Relaxed structures from a DFT study of SiHI2 adsorbed on Si-terminated TaSi2(10-12) precovered with 7.9 CH3O per nm²

They can include metastable forms and reference structures, such as a clean host or a free molecule. Learned potentials proposed many of the starting structures, and made any amorphous part.

A slab (C12H37I2O12Si61Ta27), relaxed in rev-vdW-DF2 with the first 45 atoms held:
151
Lattice="14.3049 0 0 -4.6427 10.6756 0 0 0 25" pbc="T T F"
Si 10.787 1.638 6
Si 6.519 2.264 6.038
Si -0.298 5.197 6
Si 9.74 5.822 6.038
Si 2.923 8.755 6
Si -1.344 9.381 6.038
Si 13.721 0.529 6.488
Si 2.636 4.087 6.488
Si 5.857 7.646 6.488
Ta 8.317 0.564 6.88
Si 4.068 1.101 6.86
Ta 11.538 4.123 6.88
Si 7.289 4.66 6.86
Ta 0.454 7.681 6.88
Si 10.509 8.218 6.86
Ta 0.257 3.004 7.31
Ta 3.478 6.563 7.31
Ta 6.698 10.121 7.31
Ta 1.67 0.107 7.74
Ta 4.891 3.665 7.74
Ta 8.112 7.224 7.74
Si 9.069 3.049 7.759
Si -2.015 6.607 7.759
Si 1.205 10.166 7.759
Si 12.182 1.921 8.132
Si 1.098 5.48 8.132
Si 4.319 9.038 8.132
Si 6.761 2.045 8.581
Si 2.493 2.671 8.62
Si 9.981 5.604 8.581
Si 5.714 6.229 8.62
Si -1.103 9.162 8.581
Si 8.935 9.788 8.62
Si 9.695 0.936 9.069
Si -1.389 4.494 9.069
Si 1.831 8.053 9.069
Si 0.042 1.508 9.442
Si 3.263 5.067 9.442
Si 6.483 8.625 9.442
Ta 4.291 0.971 9.461
Ta 7.512 4.53 9.461
Ta 10.733 8.088 9.461
Ta 10.536 3.411 9.891
Ta -0.548 6.97 9.891
Ta 2.672 10.528 9.891
Ta 11.966 0.518 10.306
Si 5.071 3.456 10.318
Ta 0.878 4.089 10.289
Si 8.295 7.007 10.35
Ta 4.09 7.638 10.284
Si -2.805 10.556 10.312
Si 8.191 2.324 10.688
Si 11.407 5.891 10.694
Si 0.319 9.412 10.722
Si 2.688 2.466 11.204
Si 12.749 3.075 11.225
Si 5.916 5.998 11.197
Si 4.898 10.178 11.239
Si 1.661 6.652 11.282
Si 9.139 9.549 11.253
Si 5.693 1.385 11.696
Si 8.879 4.969 11.754
Si -2.209 8.478 11.757
Ta 0.263 1.44 11.957
Ta 3.484 4.985 11.959
Ta 6.704 8.499 11.958
Si 10.349 1.902 12.107
Si -0.691 5.499 12.114
Si 2.527 9.043 12.151
Ta 3.347 0.26 12.38
Ta 6.585 3.789 12.402
Ta 9.788 7.358 12.579
Ta 7.929 0.884 12.818
Ta 11.174 4.454 12.794
Si 11.969 0.303 12.942
Si 0.888 3.893 12.906
Si 4.162 7.442 12.926
Ta 0.068 8.028 13.009
Si 4.165 2.834 13.103
Si -3.621 10.033 13.116
Si 7.297 6.386 13.295
Si 0.982 10.36 13.503
Si -2.153 6.753 13.566
Si 8.959 3.185 13.683
Si 13.268 1.929 14.074
Si 2.248 5.405 14.108
Si 5.535 9.018 14.114
O 3.526 1.656 14.223
O 6.522 5.126 14.22
O 10.109 8.901 14.252
O 12.31 3.358 14.425
O 8.633 6.675 14.364
O 1.432 6.894 14.527
O 4.524 10.39 14.474
O 6.556 0.624 14.631
H 6.362 2.647 15.025
H 1.746 2.338 15.081
H -0.755 4.903 15.099
H 2.215 8.664 15.309
C 2.684 1.852 15.378
O 8.806 3.212 15.386
H 4.947 4.407 15.355
C 5.736 5.164 15.422
C 6.188 1.695 15.539
C -1.543 4.236 15.483
H 5.259 6.147 15.517
Si -0.921 8.709 15.465
H -2.112 9.61 15.456
O -0.55 1.538 15.63
O 2.653 4.844 15.629
C 2.052 7.625 15.62
O 6.176 8.564 15.59
H 8.509 9.129 15.559
C 9.607 9.181 15.576
C 8.871 6.238 15.71
H 2.475 0.866 15.809
H 5.151 1.586 15.848
H 11.906 4.83 15.808
H 8.48 5.225 15.83
C 9.014 0.113 15.856
H 8.623 1.128 15.859
H 9.952 6.26 15.897
H 3.016 7.164 15.874
H -4.363 10.183 15.854
H 3.219 2.474 16.108
H 10.668 2.587 16.091
H -1.143 3.665 16.329
H 6.384 4.963 16.29
H 10.032 8.45 16.272
H 9.992 0.107 16.352
H 12.101 0.491 16.368
H 6.826 1.633 16.428
C 9.795 3.171 16.406
H 8.367 6.928 16.402
H 3.669 10.124 16.38
H 1.394 7.6 16.498
C 12.915 1.153 16.712
H 10.127 4.181 16.692
H 0.92 5.441 16.682
C 1.788 4.768 16.764
H 1.416 3.736 16.882
H 4.623 8.105 16.942
C 5.71 8.28 16.904
H 12.473 2.029 17.217
H 9.349 2.699 17.298
I -1.855 7.048 17.31
H 6.222 7.378 17.27
H 13.526 0.61 17.449
I 0.209 10.039 17.526
H 5.952 9.112 17.585
H 2.364 5.043 17.662

A slab (C12H37I2O12Si61Ta27), relaxed in rev-vdW-DF2 with the first 45 atoms held:
151
Lattice="14.3049 0 0 -4.6427 10.6756 0 0 0 25" pbc="T T F"
Si 10.787 1.638 6
Si 6.519 2.264 6.038
Si -0.298 5.197 6
Si 9.74 5.822 6.038
Si 2.923 8.755 6
Si -1.344 9.381 6.038
Si 13.721 0.529 6.488
Si 2.636 4.087 6.488
Si 5.857 7.646 6.488
Ta 8.317 0.564 6.88
Si 4.068 1.101 6.86
Ta 11.538 4.123 6.88
Si 7.289 4.66 6.86
Ta 0.454 7.681 6.88
Si 10.509 8.218 6.86
Ta 0.257 3.004 7.31
Ta 3.478 6.563 7.31
Ta 6.698 10.121 7.31
Ta 1.67 0.107 7.74
Ta 4.891 3.665 7.74
Ta 8.112 7.224 7.74
Si 9.069 3.049 7.759
Si -2.015 6.607 7.759
Si 1.205 10.166 7.759
Si 12.182 1.921 8.132
Si 1.098 5.48 8.132
Si 4.319 9.038 8.132
Si 6.761 2.045 8.581
Si 2.493 2.671 8.62
Si 9.981 5.604 8.581
Si 5.714 6.229 8.62
Si -1.103 9.162 8.581
Si 8.935 9.788 8.62
Si 9.695 0.936 9.069
Si -1.389 4.494 9.069
Si 1.831 8.053 9.069
Si 0.042 1.508 9.442
Si 3.263 5.067 9.442
Si 6.483 8.625 9.442
Ta 4.291 0.971 9.461
Ta 7.512 4.53 9.461
Ta 10.733 8.088 9.461
Ta 10.536 3.411 9.891
Ta -0.548 6.97 9.891
Ta 2.672 10.528 9.891
Ta 11.966 0.518 10.306
Si 5.071 3.456 10.318
Ta 0.878 4.089 10.289
Si 8.295 7.007 10.35
Ta 4.09 7.638 10.284
Si -2.805 10.556 10.312
Si 8.191 2.324 10.688
Si 11.407 5.891 10.694
Si 0.319 9.412 10.722
Si 2.688 2.466 11.204
Si 12.749 3.075 11.226
Si 5.916 5.998 11.197
Si 4.898 10.179 11.239
Si 1.661 6.652 11.282
Si 9.139 9.549 11.253
Si 5.693 1.385 11.696
Si 8.879 4.969 11.754
Si -2.21 8.479 11.757
Ta 0.263 1.44 11.957
Ta 3.484 4.986 11.959
Ta 6.704 8.499 11.958
Si 10.349 1.902 12.107
Si -0.691 5.499 12.114
Si 2.527 9.044 12.151
Ta 3.347 0.26 12.38
Ta 6.585 3.789 12.402
Ta 9.787 7.358 12.58
Ta 7.93 0.884 12.818
Ta 11.174 4.455 12.795
Si 11.969 0.303 12.942
Si 0.888 3.893 12.906
Si 4.162 7.443 12.925
Ta 0.068 8.028 13.008
Si 4.165 2.834 13.103
Si -3.621 10.033 13.117
Si 7.297 6.385 13.295
Si 0.982 10.36 13.504
Si -2.153 6.753 13.566
Si 8.959 3.186 13.683
Si 13.268 1.929 14.074
Si 2.247 5.405 14.108
Si 5.535 9.018 14.114
O 3.527 1.657 14.224
O 6.522 5.125 14.221
O 10.11 8.901 14.252
O 12.31 3.359 14.425
O 8.632 6.675 14.365
O 1.431 6.894 14.526
O 4.524 10.391 14.474
O 6.556 0.624 14.632
H 6.364 2.647 15.026
H 1.747 2.338 15.083
H -0.754 4.905 15.097
H 2.212 8.664 15.309
C 2.685 1.853 15.38
O 8.806 3.215 15.386
H 4.953 4.396 15.358
C 5.729 5.168 15.418
C 6.19 1.695 15.539
C -1.541 4.237 15.483
H 5.233 6.143 15.496
Si -0.922 8.71 15.465
H -2.112 9.613 15.454
O -0.549 1.538 15.63
O 2.652 4.844 15.629
C 2.051 7.625 15.619
O 6.174 8.564 15.59
H 8.507 9.13 15.557
C 9.605 9.181 15.575
C 8.867 6.24 15.711
H 2.478 0.867 15.811
H 5.153 1.587 15.85
H 11.909 4.83 15.81
H 8.475 5.228 15.833
C 9.015 0.116 15.855
H 8.631 1.133 15.857
H 9.948 6.261 15.9
H 3.016 7.165 15.872
H -4.365 10.184 15.854
H 3.221 2.476 16.108
H 10.668 2.59 16.093
H -1.138 3.665 16.328
H 6.376 4.992 16.292
H 10.03 8.451 16.273
H 9.991 0.103 16.354
H 12.102 0.491 16.37
H 6.828 1.632 16.428
C 9.795 3.175 16.407
H 8.363 6.933 16.402
H 3.664 10.132 16.379
H 1.395 7.598 16.498
C 12.915 1.155 16.713
H 10.128 4.186 16.689
H 0.917 5.439 16.68
C 1.788 4.771 16.765
H 1.422 3.738 16.889
H 4.615 8.121 16.94
C 5.704 8.278 16.902
H 12.472 2.032 17.215
H 9.348 2.707 17.3
I -1.858 7.05 17.308
H 6.201 7.365 17.263
H 13.527 0.614 17.451
I 0.21 10.038 17.526
H 5.961 9.102 17.588
H 2.362 5.054 17.661

A slab (C12H37I2O12Si61Ta27), relaxed in rev-vdW-DF2 with the first 45 atoms held:
151
Lattice="14.3049 0 0 -4.6427 10.6756 0 0 0 25" pbc="T T F"
Si 10.787 1.638 6
Si 6.519 2.264 6.038
Si -0.298 5.197 6
Si 9.74 5.822 6.038
Si 2.923 8.755 6
Si -1.344 9.381 6.038
Si 13.721 0.529 6.488
Si 2.636 4.087 6.488
Si 5.857 7.646 6.488
Ta 8.317 0.564 6.88
Si 4.068 1.101 6.86
Ta 11.538 4.123 6.88
Si 7.289 4.66 6.86
Ta 0.454 7.681 6.88
Si 10.509 8.218 6.86
Ta 0.257 3.004 7.31
Ta 3.478 6.563 7.31
Ta 6.698 10.121 7.31
Ta 1.67 0.107 7.74
Ta 4.891 3.665 7.74
Ta 8.112 7.224 7.74
Si 9.069 3.049 7.759
Si -2.015 6.607 7.759
Si 1.205 10.166 7.759
Si 12.182 1.921 8.132
Si 1.098 5.48 8.132
Si 4.319 9.038 8.132
Si 6.761 2.045 8.581
Si 2.493 2.671 8.62
Si 9.981 5.604 8.581
Si 5.714 6.229 8.62
Si -1.103 9.162 8.581
Si 8.935 9.788 8.62
Si 9.695 0.936 9.069
Si -1.389 4.494 9.069
Si 1.831 8.053 9.069
Si 0.042 1.508 9.442
Si 3.263 5.067 9.442
Si 6.483 8.625 9.442
Ta 4.291 0.971 9.461
Ta 7.512 4.53 9.461
Ta 10.733 8.088 9.461
Ta 10.536 3.411 9.891
Ta -0.548 6.97 9.891
Ta 2.672 10.528 9.891
Ta 11.967 0.515 10.319
Ta 0.872 4.075 10.277
Si 8.29 7.006 10.349
Ta 4.092 7.635 10.289
Si -2.793 10.565 10.314
Si 5.081 3.461 10.357
Si 8.181 2.336 10.706
Si 11.399 5.888 10.688
Si 0.325 9.421 10.711
Si 2.698 2.449 11.198
Si 12.749 3.084 11.232
Si 5.929 5.979 11.236
Si 9.141 9.537 11.243
Si 4.892 10.194 11.231
Si 1.675 6.631 11.271
Si 5.657 1.399 11.699
Si 8.843 4.951 11.746
Si -2.192 8.481 11.734
Ta 0.246 1.43 11.958
Ta 3.486 4.936 11.965
Ta 6.702 8.524 11.957
Si 10.344 1.91 12.113
Si -0.684 5.465 12.101
Si 2.509 9.004 12.103
Ta 3.36 0.25 12.399
Ta 6.595 3.772 12.585
Ta 9.823 7.342 12.55
Ta 7.916 0.881 12.796
Ta 11.151 4.466 12.795
Si 0.903 3.877 12.899
Si 4.168 7.438 12.922
Si 11.966 0.336 12.966
Ta 0.085 8.026 12.979
Si -3.616 10.02 13.091
Si 4.099 2.823 13.298
Si 7.371 6.512 13.323
Si -2.113 6.757 13.541
Si 1.094 10.369 13.551
Si 9.024 3.15 13.733
Si 13.282 1.973 14.097
Si 2.295 5.37 14.117
Si 5.453 9.155 14.071
O 3.309 1.595 14.23
O 10.2 8.871 14.248
O 5.456 3.043 14.345
O 6.6 5.316 14.253
O 8.718 6.75 14.399
O 12.311 3.383 14.454
O 1.435 6.826 14.535
O 4.392 10.488 14.475
H -0.723 4.91 15.122
H 1.7 2.461 15.224
H 2.107 8.622 15.324
H 8.453 9.141 15.323
C 2.511 1.752 15.417
O 8.891 2.886 15.417
Si -0.859 8.765 15.4
H -2.05 9.665 15.396
C -1.553 4.288 15.494
H 4.922 5.152 15.473
C 5.966 5.475 15.544
C 9.537 9.167 15.488
H 5.518 1.393 15.601
O -0.454 1.577 15.609
C 5.748 2.462 15.623
O 2.716 4.776 15.624
H 8.724 5.061 15.621
C 9.043 6.108 15.64
C 2.055 7.571 15.621
O 5.905 8.633 15.596
H 7.498 0.392 15.741
H 2.092 0.774 15.675
H 6.811 2.613 15.842
H 11.906 4.928 15.752
H 10.126 6.185 15.798
H 6.011 6.533 15.824
H 3.075 7.2 15.81
H 9.848 10.167 15.804
C 3.834 10.585 15.814
H 3.151 2.103 16.237
H 10.709 2.22 16.165
H 9.849 8.431 16.238
H 3.709 9.586 16.245
H 6.502 4.863 16.282
H 9.139 0.508 16.447
C 9.882 2.895 16.43
H 5.121 2.952 16.385
H -1.23 3.749 16.39
H 8.522 6.634 16.456
H 1.446 7.474 16.529
H 6.704 10.327 16.538
H 10.295 3.903 16.598
H 0.957 5.272 16.682
C 1.932 4.779 16.817
C 6.381 9.297 16.758
C 13.412 1.511 16.951
H 12.349 1.77 17.073
H 1.759 3.738 17.137
H 7.242 8.738 17.158
H 13.563 0.489 17.337
I -1.801 7.152 17.293
H 9.418 2.555 17.37
I 0.331 10.152 17.376
H 5.599 9.325 17.533
H -0.291 2.197 17.572
H 2.485 5.303 17.613

A slab (C12H37I2O12Si61Ta27), relaxed in rev-vdW-DF2 with the first 45 atoms held:
151
Lattice="14.3049 0 0 -4.6427 10.6756 0 0 0 25" pbc="T T F"
Si 10.787 1.638 6
Si 6.519 2.264 6.038
Si -0.298 5.197 6
Si 9.74 5.822 6.038
Si 2.923 8.755 6
Si -1.344 9.381 6.038
Si 13.721 0.529 6.488
Si 2.636 4.087 6.488
Si 5.857 7.646 6.488
Ta 8.317 0.564 6.88
Si 4.068 1.101 6.86
Ta 11.538 4.123 6.88
Si 7.289 4.66 6.86
Ta 0.454 7.681 6.88
Si 10.509 8.218 6.86
Ta 0.257 3.004 7.31
Ta 3.478 6.563 7.31
Ta 6.698 10.121 7.31
Ta 1.67 0.107 7.74
Ta 4.891 3.665 7.74
Ta 8.112 7.224 7.74
Si 9.069 3.049 7.759
Si -2.015 6.607 7.759
Si 1.205 10.166 7.759
Si 12.182 1.921 8.132
Si 1.098 5.48 8.132
Si 4.319 9.038 8.132
Si 6.761 2.045 8.581
Si 2.493 2.671 8.62
Si 9.981 5.604 8.581
Si 5.714 6.229 8.62
Si -1.103 9.162 8.581
Si 8.935 9.788 8.62
Si 9.695 0.936 9.069
Si -1.389 4.494 9.069
Si 1.831 8.053 9.069
Si 0.042 1.508 9.442
Si 3.263 5.067 9.442
Si 6.483 8.625 9.442
Ta 4.291 0.971 9.461
Ta 7.512 4.53 9.461
Ta 10.733 8.088 9.461
Ta 10.536 3.411 9.891
Ta -0.548 6.97 9.891
Ta 2.672 10.528 9.891
Ta 11.967 0.515 10.319
Ta 0.872 4.075 10.276
Si 8.29 7.006 10.349
Ta 4.092 7.635 10.288
Si -2.793 10.564 10.314
Si 5.081 3.461 10.357
Si 8.181 2.336 10.706
Si 11.399 5.888 10.689
Si 0.325 9.421 10.711
Si 2.698 2.449 11.198
Si 12.749 3.083 11.232
Si 5.929 5.978 11.236
Si 9.141 9.537 11.244
Si 4.892 10.194 11.231
Si 1.675 6.631 11.271
Si 5.657 1.399 11.7
Si 8.843 4.951 11.746
Si -2.192 8.481 11.735
Ta 0.247 1.43 11.958
Ta 3.486 4.936 11.965
Ta 6.701 8.524 11.957
Si 10.344 1.91 12.113
Si -0.684 5.466 12.1
Si 2.509 9.004 12.102
Ta 3.36 0.25 12.399
Ta 6.595 3.772 12.584
Ta 9.823 7.342 12.551
Ta 7.916 0.881 12.796
Ta 11.152 4.466 12.796
Si 0.903 3.877 12.899
Si 4.167 7.437 12.921
Si 11.965 0.335 12.965
Ta 0.085 8.026 12.979
Si -3.616 10.02 13.092
Si 4.098 2.823 13.298
Si 7.372 6.513 13.324
Si -2.113 6.756 13.542
Si 1.094 10.369 13.552
Si 9.024 3.15 13.732
Si 13.281 1.969 14.096
Si 2.295 5.369 14.117
Si 5.452 9.153 14.071
O 3.308 1.595 14.23
O 10.2 8.872 14.249
O 5.455 3.043 14.345
O 6.601 5.315 14.252
O 8.718 6.751 14.401
O 12.316 3.383 14.456
O 1.435 6.826 14.536
O 4.393 10.488 14.475
H -0.725 4.923 15.109
H 1.699 2.463 15.223
H 2.111 8.622 15.321
H 8.462 9.153 15.335
C 2.509 1.752 15.416
O 8.889 2.887 15.416
Si -0.857 8.766 15.401
H -2.047 9.667 15.396
C -1.54 4.287 15.493
H 4.923 5.15 15.474
C 5.968 5.471 15.544
C 9.547 9.165 15.495
H 5.516 1.391 15.598
O -0.457 1.568 15.608
C 5.746 2.459 15.621
O 2.717 4.775 15.623
H 8.721 5.06 15.62
C 9.044 6.105 15.639
C 2.058 7.572 15.619
O 5.9 8.627 15.595
H 7.504 0.4 15.743
H 2.086 0.775 15.672
H 6.81 2.61 15.842
H 11.917 4.913 15.774
H 10.128 6.178 15.795
H 6.014 6.529 15.827
H 3.077 7.199 15.809
H 9.872 10.158 15.818
C 3.837 10.587 15.815
H 3.148 2.1 16.238
H 10.707 2.219 16.163
H 9.854 8.419 16.237
H 3.705 9.588 16.245
H 6.504 4.857 16.28
H 9.146 0.505 16.448
H 5.12 2.948 16.384
C 9.882 2.896 16.427
H -1.188 3.746 16.378
H 8.527 6.632 16.458
H 1.449 7.477 16.528
H 10.297 3.903 16.591
H 6.696 10.314 16.552
H 0.962 5.277 16.685
C 1.935 4.78 16.818
C 6.375 9.281 16.762
C 13.4 1.502 16.948
H 12.348 1.8 17.069
H 1.759 3.74 17.138
H 7.237 8.721 17.158
H 13.511 0.471 17.323
I -1.799 7.153 17.292
H 9.418 2.559 17.37
I 0.333 10.153 17.377
H 5.592 9.301 17.537
H -0.279 2.158 17.578
H 2.491 5.301 17.614

A slab (C12H36O12Si60Ta27), relaxed in rev-vdW-DF2 with the first 45 atoms held:
147
Lattice="14.3049 0 0 -4.6427 10.6756 0 0 0 25" pbc="T T F"
Si 10.787 1.638 6
Si 6.519 2.264 6.038
Si -0.298 5.197 6
Si 9.74 5.822 6.038
Si 2.923 8.755 6
Si -1.344 9.381 6.038
Si 13.721 0.529 6.488
Si 2.636 4.087 6.488
Si 5.857 7.646 6.488
Ta 8.317 0.564 6.88
Si 4.068 1.101 6.86
Ta 11.538 4.123 6.88
Si 7.289 4.66 6.86
Ta 0.454 7.681 6.88
Si 10.509 8.218 6.86
Ta 0.257 3.004 7.31
Ta 3.478 6.563 7.31
Ta 6.698 10.121 7.31
Ta 1.67 0.107 7.74
Ta 4.891 3.665 7.74
Ta 8.112 7.224 7.74
Si 9.069 3.049 7.759
Si -2.015 6.607 7.759
Si 1.205 10.166 7.759
Si 12.182 1.921 8.132
Si 1.098 5.48 8.132
Si 4.319 9.038 8.132
Si 6.761 2.045 8.581
Si 2.493 2.671 8.62
Si 9.981 5.604 8.581
Si 5.714 6.229 8.62
Si -1.103 9.162 8.581
Si 8.935 9.788 8.62
Si 9.695 0.936 9.069
Si -1.389 4.494 9.069
Si 1.831 8.053 9.069
Si 0.042 1.508 9.442
Si 3.263 5.067 9.442
Si 6.483 8.625 9.442
Ta 4.291 0.971 9.461
Ta 7.512 4.53 9.461
Ta 10.733 8.088 9.461
Ta 10.536 3.411 9.891
Ta -0.548 6.97 9.891
Ta 2.672 10.528 9.891
Ta 11.973 0.521 10.313
Si 5.063 3.453 10.314
Ta 0.875 4.083 10.305
Si 8.285 7.008 10.316
Ta 4.09 7.631 10.286
Si -2.809 10.561 10.322
Si 8.184 2.316 10.687
Si 11.411 5.892 10.678
Si 0.318 9.433 10.675
Si 2.701 2.465 11.223
Si 12.751 3.073 11.229
Si 5.919 6.015 11.234
Si 1.666 6.639 11.244
Si 4.905 10.182 11.242
Si 9.135 9.583 11.361
Si 5.683 1.377 11.706
Si 8.857 4.947 11.772
Si -2.235 8.496 11.765
Ta 0.291 1.443 11.952
Ta 3.478 4.991 11.972
Ta 6.715 8.501 11.977
Si 10.35 1.906 12.123
Si -0.73 5.511 12.113
Si 2.525 9.037 12.111
Ta 3.338 0.246 12.392
Ta 6.566 3.777 12.389
Ta 9.806 7.298 12.388
Ta 7.932 0.879 12.834
Ta 11.175 4.463 12.796
Ta 0.039 7.989 12.809
Si 12.03 0.351 12.947
Si 0.904 3.939 12.94
Si 4.126 7.456 12.932
Si 4.208 2.846 13.117
Si 7.419 6.451 13.321
Si -3.62 9.999 13.288
Si 0.973 10.284 13.435
Si 8.877 3.213 13.649
Si -2.172 6.833 13.596
Si 13.31 2.047 14.052
Si 2.189 5.584 14.089
Si 5.492 9.01 14.106
O 6.584 5.182 14.162
O 3.636 1.659 14.253
O 8.793 6.692 14.389
O 12.293 3.451 14.497
O 1.189 6.986 14.484
O 4.594 10.471 14.486
O 6.568 0.403 14.646
O -3.941 9.608 14.898
H 10.439 1.352 15.183
H 1.84 1.988 15.265
O 8.652 3.41 15.325
H -0.609 4.8 15.261
H 2.157 8.642 15.315
H 4.973 4.819 15.404
C 2.92 1.94 15.466
C 6.039 5.079 15.485
H -1.95 9.737 15.539
C 9.727 0.609 15.576
O -0.436 1.66 15.583
C -1.522 4.281 15.586
C 1.474 7.833 15.621
H 5.914 2.103 15.66
O 2.648 5.156 15.654
C 8.811 7.249 15.711
H 8.435 8.28 15.704
O 5.857 8.464 15.656
H 12.014 5.024 15.822
C 6.144 1.045 15.853
H 3.281 2.892 15.873
H 10.012 4.894 15.867
C -2.966 9.539 15.923
H 8.879 1.129 16.032
H 6.594 4.3 16.028
H 6.14 6.044 15.993
H 0.518 8.254 15.967
H 9.852 7.235 16.061
H 5.253 0.533 16.247
H 3.12 1.131 16.18
H 8.159 10.65 16.197
C 9.527 3.99 16.269
H 5.601 10.659 16.314
H 8.194 6.628 16.376
H 1.946 7.255 16.423
H 4.299 7.305 16.422
H -2.954 8.527 16.365
H -1.308 3.658 16.465
H 1.285 3.81 16.498
H 6.956 0.978 16.591
C 13.128 0.959 16.572
H 10.312 3.274 16.578
C 1.758 4.784 16.704
C 4.869 8.219 16.655
H 4.156 9.057 16.749
H -3.212 10.27 16.712
H 12.237 1.53 16.896
H 0.955 5.524 16.856
H 8.944 4.274 17.162
H 13.78 0.809 17.446
H 2.345 4.709 17.634
H 5.385 8.088 17.62
